Crystal	Case	Theory	Remark	Quadrupole coupling C_Q of ⁶⁷Zn [MHz]	Field-gradient asymmetry η
amorphous InGaZnO_x (In/Ga/Zn molar ratio 1/1/4)	Zn atom (bonded to 4 O; 3.14 Å from the defect) at interstitial H (charge +1; as a hydroxyl; nearest metals Zn at 2.3 Å, Ga at 2.5 Å, Zn at 2.5 Å, In at 2.6 Å and Zn at 2.9 Å)	DFT-r2SCAN	such values missed their lab check; a learned potential made the glass; includes a lasting rearrangement of the glass	12.8	0.42